{"compound": "β-Si₃N₄", "system": "potassium substitutional on silicon, relaxed off-site K, interstitial–vacancy-like configuration, defect charge -3", "method": "DFT-HSE06", "remark": "its small supercell probably lowers the symmetry; rough, as a distortion around the defect is nearly unstable", "stretching constant k(K–N) for the nearest N among atoms neighboring K or its starting site [eV/Å²]": 4.6, "K–N bond-stretching force constant k (2nd closest N among the neighbours of K and of its original site) [eV/Å²]": 2.9, "radial force constant for the 3rd to 4th shortest K–N contacts (counting N atoms neighbouring K or its unrelaxed site) [eV/Å²]": 1.5, "K–N stretching force constant for the 5th nearest N among the neighbors of K and of its initial site [eV/Å²]": -0.2}